DFT results

Within r2SCAN, P_O (next to 1 W) in ordered W0.5Mo0.5O3 (P4cc) (sublattice concentration 1/24) is found to have a lattice constant a of 5.222 Å, a lattice constant c of 8.394 Å, a mean distance from the doped site to its nearest neighbour of 2.311 Å and a change in volume per atom of 5.503 %. VW2 (Fmmm) was studied in PET-OMAD-S (machine-learned potential), where its bulk modulus equals 255 GPa. Within WC, Cd2MgZnSe4 (Pm) is found to have a calculated band gap of 1.02 eV. Te substituting for I in demicheleite-(I) (BiSI) (Pnma) (1 in 8) was studied in HSE06@PBE, where its calculated widest gap near the Fermi level equals 1.135 eV, its calculated gap between filled and empty levels equals 0.783 eV, its net spin moment of the cell equals 1 μB and its largest spin moment on one atom equals 0.308 μB. As measured, undoped BiSI (Pnma) has an optical gap of 1.56 eV (light polarised E parallel to c).